Computed values

monoclinic K$_{2}$CeU$_{2}$S$_{6}$ [C2/m]
functional: r²SCAN+rVV10
DOS at the Fermi level: 0.22 per eV per atom

tetragonal ZrCoGa$_{5}$ [P4/mmm]
functional: r2SCAN
DOS at the Fermi level: 0.32 per eV per atom

tetragonal BaCuZnGe$_{2}$ [I$\bar{4}$m2]
functional: r2SCAN
DOS at the Fermi level: 0.31 per eV per atom

monoclinic IrIn [C2/m]
functional: r2SCAN
DOS at the Fermi level: 0.49 per eV per atom

tetragonal CaMg$_{4}$Sn$_{3}$ [P4/mmm]
functional: r2SCAN
DOS at the Fermi level: 0.17 per eV per atom

orthorhombic Y$_{7}$CuS$_{5}$ [Cmcm]
functional: r2SCAN
DOS at the Fermi level: 0.52 per eV per atom

Sc4MgCo3 [P4/mmm]
functional: r2SCAN
DOS at the Fermi level: 0.33 per eV per atom

tetragonal ThCr$_{2}$Ge$_{2}$ [I4/mmm]
functional: r2SCAN
DOS at the Fermi level: 0.32 per eV per atom

tetragonal SrSnAs [P4/nmm]
functional: r²SCAN+rVV10
DOS at the Fermi level: 0.29 per eV per atom

triclinic Sc$_{13}$Ag$_{2}$ [P$\bar{1}$]
functional: r2SCAN
DOS at the Fermi level: 1.10 per eV per atom

cubic NdIr$_{2}$ [Fd$\bar{3}$m]
functional: r2SCAN
DOS at the Fermi level: 0.40 per eV per atom

monoclinic Hf$_{2}$RhGa$_{3}$ [Cm]
functional: r2SCAN
DOS at the Fermi level: 0.46 per eV per atom

tetragonal Sr$_{5}$Ge$_{3}$F [I4/mcm]
functional: r2SCAN
DOS at the Fermi level: 0.44 per eV per atom

orthorhombic Sc$_{5}$Ir$_{6}$Sn [Immm]
functional: r2SCAN
DOS at the Fermi level: 0.32 per eV per atom

rhombohedral Mo$_{2}$Fe$_{3}$Ge [R$\bar{3}$m]
functional: r2SCAN
DOS at the Fermi level: 0.51 per eV per atom

orthorhombic Ti$_{3}$GaO [Cmcm]
functional: r2SCAN
DOS at the Fermi level: 0.65 per eV per atom

orthorhombic LaPt$_{2}$Al$_{4}$ [Pnma]
functional: r2SCAN
DOS at the Fermi level: 0.35 per eV per atom

YAu2Ga [R-3m]
functional: r2SCAN
DOS at the Fermi level: 0.38 per eV per atom

cubic MgVCoRu [F$\bar{4}$3m]
functional: r2SCAN
DOS at the Fermi level: 0.19 per eV per atom

cubic NiAsP [P2$_{1}$3]
functional: r2SCAN
DOS at the Fermi level: 0.14 per eV per atom

tetragonal PuCoBC [P4/nmm]
functional: r2SCAN
DOS at the Fermi level: 0.70 per eV per atom

MnFe6Al3 [P21/m]
functional: r2SCAN
DOS at the Fermi level: 0.49 per eV per atom

tetragonal Mo$_{2}$Ir$_{3}$Zn [P4/mmm]
functional: r2SCAN
DOS at the Fermi level: 0.49 per eV per atom

Sc4Ag3 [I4/mmm]
functional: r2SCAN
DOS at the Fermi level: 0.58 per eV per atom

tetragonal Zr$_{2}$Pd$_{9}$Sb [P4/mmm]
functional: r2SCAN
DOS at the Fermi level: 0.30 per eV per atom

Ti2V [P21/m]
functional: r2SCAN
DOS at the Fermi level: 1.13 per eV per atom

Sc8P3Te3S [R-3m]
functional: r2SCAN
DOS at the Fermi level: 0.47 per eV per atom

TiCoPd2 [P4/mmm]
functional: r2SCAN
DOS at the Fermi level: 0.46 per eV per atom

monoclinic ordered RhSn$_{0.25}$Ge$_{0.75}$ [Pm]
functional: r2SCAN
DOS at the Fermi level: 0.48 per eV per atom

triclinic TiVW [P$\bar{1}$]
functional: r2SCAN
DOS at the Fermi level: 1.10 per eV per atom

C14 SrMg$_{2}$
functional: r2SCAN
DOS at the Fermi level: 0.67 per eV per atom

hexagonal Ti$_{5}$PtSb$_{3}$ [P6$_{3}$/mcm]
functional: r2SCAN
DOS at the Fermi level: 0.59 per eV per atom